Computed values

Calculations on the recoil ejection of CuCl from the surface of clean Cu(111) + 9.1 Cl/nm² (5.297 eV outward recoil normal to the surface applied to all of CuCl including shared ligands, one trajectory, 9 Cu-Cu, 2 Cu-Cl, 2 Cl-Cu bonds to the surface, Cu 1.60 Å below the highest atom, A = 0.66 nm², T = 0 K) with r2SCAN molecular dynamics yield a CuCl center-of-mass kinetic energy along the surface normal at 150.13 fs of 1.40 eV, a CuCl center-of-mass kinetic energy along the surface normal at 181.39 fs of 0.99 eV, a CuCl center-of-mass kinetic energy along the surface normal at 221.58 fs of 0.59 eV and a CuCl center-of-mass kinetic energy along the surface normal at 270.7 fs of 0.40 eV.